Relaxed structures from a DFT study of C on P's site at the In core of the 30° Shockley partial in InP (F-43m)

They can include metastable forms and reference structures, such as a clean host or a free molecule. Learned potentials proposed many of the starting structures, and made any amorphous part.

The defect in the perfect supercell (CIn288P287, charge +1), relaxed in r2SCAN:
576
Lattice="21.7031 -20.4618 0 21.7031 20.4618 0 0 0 16.707" pbc="T T T"
P 21.699 -17.909 -0.001
In 24.11 -17.055 -0.001
P 16.882 -14.501 -0.001
P 24.115 -14.496 0
In 19.292 -13.646 0
In 26.526 -13.641 0
P 12.059 -11.088 0.001
P 19.294 -11.086 0.001
P 26.53 -11.083 0
In 14.47 -10.235 0.001
In 21.705 -10.232 0.001
In 28.942 -10.226 -0.002
P 14.47 -7.674 0.001
P 21.706 -7.673 0.001
P 28.946 -7.671 0
In 9.645 -6.824 0.001
In 16.882 -6.821 0.002
In 24.119 -6.821 0.002
P 9.644 -4.264 0
P 16.883 -4.261 0.002
P 24.124 -4.263 0.003
In 4.814 -3.414 0
In 12.056 -3.411 0.001
In 19.296 -3.408 0.003
In 26.541 -3.416 0.003
P 4.82 -0.854 -0.001
P 12.056 -0.851 0
P 26.534 -0.856 0.002
P 19.293 -0.849 0.002
In 7.23 0 0
In 14.468 0.004 0.001
In 21.707 0 0.003
P 28.943 2.549 0.001
P 7.234 2.559 0
P 14.467 2.564 0
P 21.704 2.56 0.002
In 9.644 3.416 0
In 16.878 3.42 0.002
In 24.117 3.408 0.003
In 31.358 3.393 0.002
P 9.647 5.975 0
P 16.875 5.98 0
P 24.115 5.967 0.002
P 31.353 5.956 0.002
In 12.055 6.837 -0.001
In 19.288 6.828 0.001
In 26.528 6.816 0.002
In 33.763 6.812 0.001
P 19.286 9.385 -0.001
P 26.526 9.375 0.001
In 21.698 10.234 0.002
In 28.938 10.224 0.002
P 21.696 12.791 -0.001
P 28.937 12.784 0.001
In 24.107 13.64 0
In 16.853 13.66 0.005
P 24.105 16.198 -0.002
P 34.951 -4.251 2.018
In 20.495 -17.056 2.088
P 20.499 -14.495 2.088
P 27.731 -14.494 2.088
In 15.676 -13.649 2.088
In 22.91 -13.642 2.088
P 15.677 -11.087 2.089
P 22.912 -11.083 2.089
P 30.145 -11.081 2.089
In 18.088 -10.233 2.089
In 25.325 -10.23 2.088
In 32.554 -10.217 2.087
P 10.852 -7.676 2.089
P 18.088 -7.673 2.09
P 25.328 -7.671 2.089
P 32.56 -7.663 2.08
In 13.263 -6.823 2.09
In 20.501 -6.82 2.09
In 27.742 -6.819 2.087
In 34.978 -6.804 2.075
P 6.024 -4.266 2.088
P 13.264 -4.262 2.09
P 20.503 -4.26 2.091
P 27.767 -4.261 2.081
In 8.435 -3.413 2.089
In 15.676 -3.409 2.091
In 22.918 -3.411 2.092
In 30.197 -3.423 2.056
In 37.365 -3.431 2.073
P 1.198 -0.855 2.085
P 8.438 -0.853 2.088
P 22.914 -0.852 2.091
P 30.157 -0.863 2.082
P 37.373 -0.862 2.079
P 15.675 -0.849 2.09
In 32.583 -0.052 2.056
In 3.609 -0.004 2.087
In 10.848 0.001 2.089
In 18.087 0.005 2.091
In 25.329 -0.004 2.09
In 39.777 -0.008 2.086
P 32.566 2.522 2.08
P 3.614 2.555 2.087
P 10.85 2.561 2.088
P 18.084 2.565 2.09
P 25.324 2.555 2.091
P 39.789 2.554 2.087
In 6.025 3.409 2.089
In 13.26 3.418 2.088
In 20.498 3.413 2.091
In 27.738 3.401 2.089
In 34.968 3.395 2.085
P 13.26 5.978 2.086
P 20.495 5.972 2.089
P 27.734 5.962 2.09
P 34.969 5.959 2.088
In 8.439 6.824 2.089
In 15.666 6.845 2.083
In 22.908 6.821 2.091
In 30.147 6.809 2.091
P 15.659 9.407 2.071
P 22.906 9.379 2.09
P 30.145 9.371 2.09
In 18.075 10.24 2.087
In 25.318 10.228 2.09
In 32.555 10.225 2.09
P 18.076 12.796 2.083
P 25.316 12.787 2.088
In 20.485 13.646 2.086
In 27.728 13.636 2.09
P 20.468 16.204 2.07
In 22.884 17.048 2.082
In 33.777 -3.425 4.139
P 21.702 -17.905 4.176
In 24.113 -17.053 4.176
P 16.883 -14.496 4.177
P 24.115 -14.495 4.177
In 19.294 -13.643 4.177
In 26.526 -13.642 4.177
P 12.06 -11.09 4.177
P 19.295 -11.083 4.178
P 26.527 -11.084 4.178
In 14.471 -10.235 4.178
In 21.707 -10.23 4.177
In 28.939 -10.23 4.177
P 14.471 -7.674 4.178
P 21.708 -7.671 4.178
P 28.943 -7.673 4.177
In 9.644 -6.825 4.178
In 16.883 -6.82 4.179
In 24.122 -6.82 4.178
In 31.357 -6.824 4.17
P 9.643 -4.265 4.178
P 16.884 -4.26 4.179
P 24.132 -4.262 4.176
P 31.361 -4.266 4.172
P 38.574 -4.26 4.173
In 4.811 -3.414 4.175
In 12.055 -3.411 4.178
In 19.298 -3.408 4.181
In 26.552 -3.416 4.17
P 4.818 -0.855 4.176
P 12.056 -0.851 4.177
P 26.537 -0.857 4.177
P 33.769 -0.863 4.172
P 40.991 -0.853 4.174
P 19.294 -0.847 4.179
In 7.229 -0.003 4.177
In 14.467 0.004 4.178
In 21.708 0 4.18
In 28.953 -0.014 4.173
In 36.178 -0.011 4.169
P 28.946 2.547 4.176
P 7.232 2.556 4.177
P 14.466 2.564 4.177
P 21.704 2.56 4.179
P 36.176 2.551 4.175
In 9.642 3.411 4.177
In 16.876 3.422 4.176
In 24.118 3.408 4.181
In 31.362 3.384 4.169
In 38.585 3.405 4.176
P 31.356 5.949 4.175
P 9.644 5.969 4.177
P 16.872 5.983 4.172
P 24.114 5.967 4.179
In 12.053 6.827 4.177
In 19.287 6.827 4.178
In 26.528 6.815 4.179
In 33.764 6.811 4.177
P 12.054 9.384 4.175
P 19.284 9.385 4.175
P 26.525 9.375 4.179
In 14.464 10.241 4.174
In 21.696 10.234 4.177
In 28.938 10.222 4.18
P 14.462 12.798 4.175
P 21.696 12.793 4.174
P 28.936 12.783 4.178
In 16.874 13.644 4.176
In 24.107 13.641 4.177
P 24.101 16.199 4.171
In 19.281 17.049 4.173
In 21.697 20.459 4.176
In 20.497 -17.054 6.265
P 20.499 -14.494 6.266
P 27.731 -14.495 6.266
In 15.677 -13.645 6.266
In 22.91 -13.642 6.266
P 15.678 -11.085 6.266
P 22.911 -11.083 6.266
P 30.143 -11.082 6.266
In 18.089 -10.231 6.267
In 25.323 -10.231 6.267
P 10.852 -7.678 6.266
P 18.09 -7.671 6.267
P 25.326 -7.673 6.267
P 32.555 -7.671 6.266
In 13.263 -6.823 6.266
In 20.503 -6.819 6.267
In 27.74 -6.823 6.267
In 34.965 -6.814 6.267
P 6.019 -4.265 6.265
P 13.263 -4.263 6.266
P 20.509 -4.259 6.267
P 27.746 -4.265 6.267
P 34.958 -4.256 6.267
In 8.432 -3.414 6.266
In 15.675 -3.408 6.267
In 22.927 -3.411 6.268
In 30.162 -3.419 6.267
In 37.37 -3.415 6.266
P 1.201 -0.854 6.264
P 8.436 -0.854 6.265
P 22.917 -0.852 6.267
P 30.153 -0.86 6.266
P 37.377 -0.854 6.265
P 15.674 -0.848 6.266
In 3.612 -0.003 6.265
In 10.847 -0.001 6.266
In 18.085 0.008 6.267
In 25.332 -0.007 6.268
In 32.568 -0.019 6.267
In 39.787 -0.005 6.265
P 32.563 2.544 6.266
P 3.616 2.556 6.265
P 10.849 2.559 6.266
P 18.082 2.568 6.267
P 25.327 2.553 6.267
P 39.79 2.556 6.265
In 6.026 3.409 6.266
In 13.259 3.415 6.266
In 20.496 3.414 6.268
In 27.741 3.399 6.267
In 34.972 3.4 6.266
P 13.259 5.974 6.266
P 20.493 5.973 6.267
P 27.736 5.96 6.266
P 34.97 5.962 6.266
In 8.438 6.822 6.266
In 15.67 6.83 6.267
In 22.906 6.822 6.267
In 30.151 6.802 6.267
P 15.668 9.388 6.266
P 22.903 9.381 6.266
P 30.147 9.365 6.266
In 10.851 10.235 6.266
In 18.08 10.236 6.267
In 25.316 10.229 6.267
In 32.556 10.223 6.266
P 18.08 12.793 6.265
P 25.315 12.788 6.265
In 20.491 13.643 6.266
In 27.727 13.637 6.266
P 20.489 16.201 6.265
In 22.9 17.05 6.266
P 21.702 -17.905 8.353
In 24.113 -17.053 8.354
P 16.883 -14.496 8.354
P 24.115 -14.495 8.354
In 19.294 -13.643 8.355
In 26.526 -13.642 8.355
P 12.06 -11.09 8.354
P 19.295 -11.083 8.355
P 26.528 -11.084 8.355
In 14.471 -10.235 8.355
In 21.707 -10.23 8.355
In 28.939 -10.23 8.356
P 14.471 -7.674 8.354
P 21.709 -7.671 8.355
P 28.943 -7.673 8.357
In 9.644 -6.825 8.354
In 16.883 -6.82 8.355
In 24.122 -6.82 8.357
In 31.357 -6.824 8.363
P 9.643 -4.265 8.353
P 16.884 -4.26 8.354
P 24.133 -4.261 8.359
P 31.361 -4.266 8.361
P 38.575 -4.26 8.357
In 4.811 -3.414 8.356
In 12.055 -3.411 8.354
In 19.298 -3.407 8.354
In 26.552 -3.416 8.366
In 33.776 -3.423 8.395
P 4.818 -0.855 8.354
P 12.056 -0.851 8.354
P 26.538 -0.857 8.358
P 33.769 -0.863 8.36
P 40.991 -0.853 8.355
P 19.294 -0.847 8.354
In 7.229 -0.002 8.355
In 14.467 0.004 8.355
In 21.708 0 8.355
In 28.953 -0.013 8.361
In 36.178 -0.011 8.362
P 28.946 2.548 8.357
P 7.232 2.556 8.354
P 14.466 2.564 8.355
P 21.704 2.56 8.354
P 36.176 2.552 8.355
In 9.642 3.411 8.355
In 16.876 3.422 8.358
In 24.118 3.408 8.355
In 31.363 3.384 8.364
In 38.585 3.406 8.355
P 31.356 5.949 8.357
P 9.644 5.97 8.355
P 16.872 5.983 8.361
P 24.115 5.967 8.354
In 12.053 6.827 8.356
In 19.287 6.827 8.357
In 26.528 6.815 8.354
In 33.764 6.811 8.355
P 12.054 9.384 8.357
P 19.284 9.385 8.357
P 26.525 9.375 8.354
In 14.464 10.242 8.359
In 21.696 10.234 8.357
In 28.938 10.223 8.353
P 14.463 12.798 8.358
P 21.696 12.793 8.357
P 28.936 12.783 8.353
In 16.874 13.645 8.356
In 24.107 13.641 8.355
P 24.101 16.199 8.359
In 19.281 17.049 8.358
In 21.698 20.459 8.354
In 20.495 -17.055 10.443
P 20.499 -14.495 10.443
P 27.732 -14.494 10.443
In 15.676 -13.648 10.444
In 22.91 -13.642 10.443
P 15.677 -11.087 10.443
P 22.913 -11.083 10.443
P 30.145 -11.08 10.444
In 18.088 -10.233 10.444
In 25.325 -10.23 10.445
In 32.554 -10.217 10.446
P 10.852 -7.676 10.442
P 18.089 -7.673 10.443
P 25.328 -7.671 10.444
In 13.263 -6.822 10.443
In 20.501 -6.82 10.444
In 27.742 -6.819 10.448
P 6.024 -4.266 10.442
P 13.264 -4.262 10.442
P 20.503 -4.26 10.443
In 8.435 -3.413 10.443
In 15.676 -3.409 10.443
In 22.918 -3.411 10.444
P 1.198 -0.855 10.444
P 8.438 -0.853 10.443
P 22.914 -0.852 10.444
P 15.675 -0.849 10.443
In 3.61 -0.004 10.443
In 10.849 0.002 10.443
In 18.087 0.005 10.444
In 25.329 -0.004 10.446
In 39.777 -0.008 10.445
P 3.615 2.555 10.443
P 10.85 2.561 10.443
P 18.084 2.565 10.444
P 25.324 2.555 10.444
P 39.789 2.554 10.443
In 6.025 3.409 10.443
In 13.26 3.419 10.444
In 20.498 3.413 10.444
In 27.738 3.401 10.445
In 34.968 3.396 10.446
P 13.26 5.978 10.445
P 20.495 5.972 10.444
P 27.734 5.962 10.443
P 34.969 5.959 10.443
In 8.439 6.824 10.444
In 22.908 6.821 10.444
In 30.147 6.81 10.443
P 22.906 9.379 10.443
P 30.145 9.371 10.442
In 18.075 10.241 10.447
In 25.318 10.228 10.443
In 32.556 10.225 10.442
P 18.076 12.797 10.447
P 25.317 12.787 10.443
In 20.485 13.646 10.446
In 27.729 13.636 10.443
In 22.884 17.048 10.45
P 32.56 -7.663 10.453
In 34.978 -6.804 10.459
P 27.768 -4.261 10.454
P 34.951 -4.251 10.514
In 30.198 -3.423 10.479
In 37.365 -3.43 10.458
P 30.157 -0.863 10.451
P 37.373 -0.862 10.451
In 32.582 -0.051 10.477
P 32.566 2.522 10.453
In 15.666 6.845 10.451
P 15.659 9.407 10.461
P 20.468 16.204 10.46
P 21.699 -17.909 12.531
In 24.11 -17.055 12.531
P 16.882 -14.501 12.532
P 24.115 -14.496 12.531
In 19.292 -13.646 12.532
In 26.526 -13.641 12.532
P 12.059 -11.088 12.531
P 19.294 -11.086 12.532
P 26.531 -11.083 12.533
In 14.47 -10.235 12.531
In 21.705 -10.232 12.532
In 28.943 -10.226 12.535
P 14.47 -7.674 12.531
P 21.706 -7.673 12.532
P 28.946 -7.671 12.534
In 9.645 -6.824 12.531
In 16.882 -6.821 12.532
In 24.12 -6.821 12.532
P 9.644 -4.264 12.531
P 16.883 -4.261 12.531
P 24.124 -4.262 12.532
In 4.814 -3.413 12.531
In 12.056 -3.411 12.531
In 19.296 -3.408 12.532
In 26.541 -3.415 12.533
P 4.82 -0.854 12.53
P 12.056 -0.851 12.531
P 26.534 -0.855 12.533
P 40.983 -0.858 12.533
P 19.293 -0.849 12.532
In 7.23 0 12.531
In 14.468 0.004 12.532
In 21.707 0 12.532
In 28.951 -0.013 12.54
In 43.392 -0.007 12.532
P 28.943 2.55 12.532
P 36.174 2.547 12.532
P 7.234 2.559 12.531
P 14.467 2.564 12.531
P 21.704 2.56 12.532
In 9.644 3.416 12.532
In 16.878 3.42 12.532
In 24.118 3.408 12.533
In 31.358 3.394 12.532
In 38.582 3.399 12.534
P 9.647 5.975 12.532
P 16.875 5.98 12.533
P 24.115 5.967 12.532
P 31.353 5.957 12.531
In 12.055 6.837 12.534
In 19.288 6.828 12.533
In 26.528 6.816 12.532
In 33.763 6.812 12.531
P 12.057 9.395 12.534
P 19.286 9.386 12.533
P 26.526 9.375 12.531
In 21.698 10.234 12.532
In 28.938 10.224 12.531
P 21.696 12.791 12.532
P 28.937 12.784 12.531
In 24.107 13.64 12.532
In 16.853 13.66 12.528
P 24.105 16.198 12.531
In 31.357 -6.806 12.552
P 31.429 -4.254 12.559
P 38.518 -4.25 12.581
P 33.78 -0.93 12.558
In 36.162 -0.019 12.55
In 14.452 10.291 12.553
P 14.436 12.85 12.582
In 19.231 17.045 12.552
In 33.921 -3.527 12.802
In 20.483 -17.069 14.619
P 20.494 -14.505 14.619
P 27.739 -14.486 14.62
In 15.676 -13.647 14.62
In 22.905 -13.648 14.619
P 15.677 -11.086 14.619
P 22.909 -11.088 14.62
P 30.165 -11.061 14.62
In 18.088 -10.233 14.62
In 25.321 -10.233 14.62
In 32.576 -10.174 14.62
P 10.852 -7.676 14.619
P 18.088 -7.672 14.62
P 25.323 -7.675 14.62
P 32.613 -7.616 14.62
In 13.264 -6.823 14.62
In 20.501 -6.82 14.62
In 27.737 -6.822 14.621
In 34.962 -6.487 14.621
P 6.024 -4.265 14.619
P 13.264 -4.262 14.619
P 20.503 -4.26 14.62
P 27.744 -4.264 14.621
C 34.967 -4.261 14.62
In 37.061 -3.522 14.62
In 8.436 -3.413 14.62
In 15.676 -3.409 14.62
In 22.918 -3.411 14.621
In 30.168 -3.435 14.62
P 1.201 -0.854 14.618
P 8.438 -0.853 14.619
P 22.913 -0.852 14.621
P 30.16 -0.866 14.62
P 37.347 -0.927 14.618
P 15.675 -0.849 14.62
In 3.612 -0.001 14.619
In 10.849 0.002 14.62
In 18.087 0.005 14.621
In 25.327 -0.005 14.621
In 32.583 -0.022 14.62
In 39.745 -0.044 14.619
P 32.561 2.544 14.62
P 39.777 2.528 14.619
P 3.618 2.558 14.618
P 10.851 2.561 14.619
P 18.084 2.565 14.62
P 25.324 2.555 14.621
In 6.029 3.415 14.62
In 13.261 3.418 14.62
In 20.498 3.413 14.621
In 27.738 3.403 14.621
In 34.969 3.4 14.619
P 13.261 5.978 14.619
P 20.496 5.972 14.62
P 27.734 5.963 14.62
P 34.969 5.963 14.619
In 8.447 6.84 14.62
In 15.668 6.84 14.62
In 22.908 6.821 14.621
In 30.147 6.809 14.62
P 15.668 9.398 14.62
P 22.906 9.38 14.62
P 30.145 9.371 14.62
In 18.078 10.248 14.62
In 25.318 10.228 14.62
In 32.555 10.225 14.62
P 18.07 12.802 14.619
P 25.317 12.787 14.619
In 20.479 13.642 14.62
In 27.729 13.637 14.62
P 20.481 16.2 14.619
In 22.891 17.049 14.619
In 33.92 -3.528 16.44
In 31.357 -6.807 16.689
P 31.428 -4.255 16.681
P 38.518 -4.25 16.656
P 33.78 -0.931 16.681
P 40.983 -0.858 16.704
In 28.951 -0.013 16.701
In 36.161 -0.019 16.687
In 43.392 -0.007 16.705
P 36.174 2.546 16.705
In 38.582 3.399 16.704
P 12.057 9.395 16.705
In 14.452 10.291 16.689
P 14.436 12.85 16.657
In 19.231 17.044 16.687
